Calculated properties

With HSE06, we obtain for Ta7NbN4 [P3m1] a near-Fermi-level density of states (DOS, window half-width ≈ 0.4 eV) of 0.335 states/eV per atom.
With HSE06, we obtain for MgWSe₄ (magnesium tungsten selenide) [P2/c, no. 13] a near-Fermi-level density of states (DOS, window half-width ≈ 0.4 eV) of 0.116 states/eV per atom.